Simulation summary

[the study of doping limits (r2SCAN, against HSE06's band edges)] Cs₂SiTe₃ (space group No. 12): n-type Fermi-level limit below E_C = -0.06 eV
[the study of doping limits (r2SCAN+rVV10, against HSE06's band edges)] LiBaAs (space group No. 187): n-type Fermi-level limit below E_C = -0.62 eV, p-type doping limit above the VBM = -0.28 eV
[the study of doping limits (r2SCAN+rVV10, against HSE06's band edges)] Rb₂PdI₄ (space group No. 123): n-type Fermi-level limit below E_C = 0.19 eV, p-type doping limit above the VBM = 0.50 eV, lesser of the p-type doping limit above E_V and the n-type doping limit below E_C = 0.19 eV
[the study of doping limits (r2SCAN, against HSE06's band edges)] hexagonal magnesium boron nitride: n-type Fermi-level limit below E_C = -1.20 eV, p-type doping limit above the VBM = 0.42 eV
[the study of doping limits (r2SCAN, against HSE06's band edges)] LiCaSb (space group No. 62): n-type Fermi-level limit below E_C = -0.38 eV, p-type doping limit above the VBM = -1.15 eV
[the study of doping limits (r2SCAN+rVV10, against HSE06's band edges)] Sr₃Sn₄Se₇ (space group No. 14): n-type Fermi-level limit below E_C = 0.15 eV